First-principles data

- CrMoW₃N₅ [P3m1, no. 156], -1% strain applied along the [0001] axis: PBEsol average DOS within approximately ±0.2 eV of the Fermi level 0.633 states/eV per atom, spin polarisation of the electronic states near the Fermi level 16.85 %, strain energy Es 2.011 meV per atom, uniaxial stress (+ tensile, − compressive) -6.425 GPa
- AgInO [P4/mmm, no. 123]: RPBE average DOS within approximately ±0.2 eV of the Fermi level 0.168 states/eV per atom, average band velocity magnitude at EF 7.031 10⁵ m/s
- ordered Ta₀.₅Nb₀.₅C [R3̄m, no. 166]: TPSS average DOS within approximately ±0.2 eV of the Fermi level 0.345 states/eV per atom, average band velocity magnitude at EF 7.421 10⁵ m/s
- Ti6InAlC2 [P4/mmm], +6.75% shear strain between [001] and [100]: PBEsol average DOS within approximately ±0.2 eV of the Fermi level 0.658 states/eV per atom, strain energy Es 18.62 meV per atom, shear component of the stress tensor 5.968 GPa
- LiNbSO [Pmm2]: PBEsol average DOS within approximately ±0.2 eV of the Fermi level 0.312 states/eV per atom, average band velocity magnitude at EF 2.954 10⁵ m/s
- SnFe₂PbO₆ [Fm3̄m, no. 225]: r²SCAN+rVV10 average DOS within approximately ±0.2 eV of the Fermi level 0.288 states/eV per atom, spin polarisation of the electronic states near the Fermi level 19.26 %, largest local spin magnetic moment μ_spin 3.336 μ_B
- TaSe₂ [P6₃/mmc, no. 194]: LDA average DOS within approximately ±0.2 eV of the Fermi level 0.830 states/eV per atom
- NiAs-type TiAs [P63/mmc]: LDA average DOS within approximately ±0.2 eV of the Fermi level 0.810 states/eV per atom, average band velocity magnitude at EF 2.741 10⁵ m/s
- ordered Sn₀.₅Ge₀.₅ [F4̄3m, no. 216]: vdW-DF-cx (remark: doubtful) average DOS within approximately ±0.2 eV of the Fermi level 0.042 states/eV per atom
- GaNbP [P6̄2m, no. 189]: PBE average DOS within approximately ±0.2 eV of the Fermi level 0.498 states/eV per atom
- GaMo₂C MAX phase, -1.6% strain applied along the [11̄00] axis: PBEsol average DOS within approximately ±0.2 eV of the Fermi level 0.545 states/eV per atom, strain energy Es 2.132 meV per atom, uniaxial stress (+ tensile, − compressive) -3.468 GPa
- Ga₂Co₃Fe₃C [P4mm, no. 99], under an applied pressure of 4.5 GPa: PBEsol average DOS within approximately ±0.2 eV of the Fermi level 0.736 states/eV per atom, spin polarisation of the electronic states near the Fermi level -64.53 %, largest local spin magnetic moment μ_spin 2.365 μ_B